compound	space group	system	theory	E$_{f}$ [eV atom⁻¹]
Cd$_{2}$Hg$_{3}$ZnSe$_{3}$Te$_{3}$	Cm	-	SevenNet-l3i5 (machine-learned potential)	-0.35
In$_{3}$GaSe$_{3}$S	Pm	two-dimensional crystal, 1-layer	r2SCAN+D3(BJ)	-0.63